DFT results

PET-OMat-S (machine-learned potential) gives TiVO4 (titanium vanadium oxide) (I-4m2, tetragonal) a frequency of the lowest Γ-point optical mode (negative values denote imaginary frequencies) of 89.87 cm-1. MACE-MPA-0 (machine-learned potential) gives Li4Hg2SiGeO8 (Pm) a frequency of the lowest Γ-point optical mode (negative values denote imaginary frequencies) of 49.69 cm-1. r2SCAN meta-GGA predicts that AgO (silver oxide) (P42/mmc, tetragonal) (+0.8% biaxial strain in the (001) plane) has a frequency of the lowest Γ-point optical mode (negative values denote imaginary frequencies) of 117.0 cm-1. BLYP predicts that wurtzite AlP has a frequency of the lowest Γ-point optical mode (negative values denote imaginary frequencies) of 113.5 cm-1. MACE-MPA-0 (machine-learned potential) predicts that DyNbS4 (dysprosium niobium sulfide) (I-4m2, tetragonal) has a frequency of the lowest Γ-point optical mode (negative values denote imaginary frequencies) of -193.6 cm-1. DFT (PBEsol) predicts that GeSi2 (C2/m, monoclinic) (-1.5% biaxial strain in the (001) plane) has a frequency of the lowest Γ-point optical mode (negative values denote imaginary frequencies) of 93.59 cm-1. EAM (force field) gives hexagonal close-packed Mg (+2.25% uniaxial strain along [11-20], other dimensions held) a frequency of the lowest Γ-point optical mode (negative values denote imaginary frequencies) of 135.5 cm-1. RPBE gives NiF2 (nickel fluoride) (P42/mnm, tetragonal) (on the lattice of VF2) a frequency of the lowest Γ-point optical mode (negative values denote imaginary frequencies) of 104.5 cm-1.